Simulation summary

OFR2 run on LaCu2Ga3 (P6/mmm) finished: atomic volume = 17 A^3/atom
HSE06 hybrid DFT run on MgSc2In (Cmcm) finished: atomic volume = 22 A^3/atom
DFT (PBEsol) run on PbSn2SiO8 (Cmmm, No. 65) (remark: doubtful: the gap is so narrow that the bands may be inverted) finished: CBM effective mass = 0.16 m_0
LDA (VWN) run on Ga2AlNP2 (Imm2), at 2 GPa finished: computed energy gap = 0.4 eV
r2SCAN meta-GGA run on TlLa2MgN (P4/mmm, No. 123) finished: second-order elastic constant C33 = 98.28 GPa, second-order elastic constant C44 = 61.76 GPa, Poisson's ratio (Voigt–Reuss–Hill average) = 0.241, longitudinal wave velocity of the polycrystalline aggregate = 4.297 km s⁻¹, transverse sound velocity v_t of the polycrystalline aggregate = 2.510 km s⁻¹, Debye characteristic temperature from elastic data = 287.7 K
r2SCAN meta-GGA run on TiBC (P63/mmc), on the lattice of ScBC (remark: doubtful) finished: ρ(300 K) = 55 μΩ·cm
r2SCAN meta-GGA run on Mg4KSb3 (P4/mmm, No. 123) finished: atomic volume = 31 A^3/atom
r2SCAN+rVV10 run on Pb2AlNbO6 (Pmm2) finished: formation energy from the elements = -2.4 eV per atom
HSE06 hybrid DFT run on IrLiRb2Cl6 (I4/m, No. 87) (remark: doubtful) finished: computed minimum direct band gap = 2.999 eV
HSE06 hybrid DFT run on VPdNi (P-6m2) finished: atomic volume = 13 A^3/atom
MEAM (force field) run on rock salt titanium carbide, +2% [111] uniaxial strain finished: E_strain = 4.332 meV atom⁻¹, longitudinal stress in uniaxial tension (+) or compression (−) = 6.412 GPa
r2SCAN meta-GGA run on Y2ScInN4 (Cmmm), at 2 GPa (remark: doubtful) finished: static dielectric constant κ = 80